First-principles data

We ran r2SCAN meta-GGA on cubic CrAl7 (Fm-3m) and found that its wavelength of the reflectance dip is 720 nm and its reflectance at the local minimum of the reflection spectrum is 71 %.
When tetragonal Ni2IrInB (P4/mmm) is calculated with r2SCAN meta-GGA, the wavelength of the reflectance dip is 400 nm and the reflectance at the local minimum of the reflection spectrum is 31 %.
We ran r2SCAN+rVV10 on tetragonal La4YP5 (I4/m) and found that its wavelength of the reflectance dip is 480 nm and its reflectance at the local minimum of the reflection spectrum is 30 %.
When hexagonal Mg3RuAg2In3 (P-62m) is calculated with r2SCAN meta-GGA, the wavelength of the reflectance dip is 620 nm and the reflectance at the local minimum of the reflection spectrum is 56 %.
When tetragonal NdAuSb2 (P4/nmm) is calculated with r2SCAN+rVV10, the wavelength of the reflectance dip is 670 nm and the reflectance at the local minimum of the reflection spectrum is 52 %.
When tetragonal Ca2Ir3AlSi4 (P-4m2) is calculated with r2SCAN meta-GGA, the wavelength of the reflectance dip is 430 nm and the reflectance at the local minimum of the reflection spectrum is 38 %.
When Sr4PdPt3 (Pmm2) is calculated with r2SCAN meta-GGA, the wavelength of the reflectance dip is 580 nm and the reflectance at the local minimum of the reflection spectrum is 40 %.
When BaAu4Ga2Al (R-3m) is calculated with r2SCAN meta-GGA, the wavelength of the reflectance dip is 480 nm and the reflectance at the local minimum of the reflection spectrum is 63 %.
When tetragonal LaAu4Zn9 (I4/mcm) is calculated with r2SCAN meta-GGA, the wavelength of the reflectance dip is 420 nm and the reflectance at the local minimum of the reflection spectrum is 55 %.
We ran r2SCAN meta-GGA on trigonal Ba3Pd9SbP2 (P-3m1) and found that its wavelength of the reflectance dip is 620 nm and its reflectance at the local minimum of the reflection spectrum is 34 %.
When orthorhombic TiRuRhIr (Pmmm) is calculated with r2SCAN meta-GGA, the wavelength of the reflectance dip is 720 nm and the reflectance at the local minimum of the reflection spectrum is 60 %.
When Mg3IrZn8 (R3m) is calculated with r2SCAN meta-GGA, the wavelength of the reflectance dip is 390 nm and the reflectance at the local minimum of the reflection spectrum is 62 %.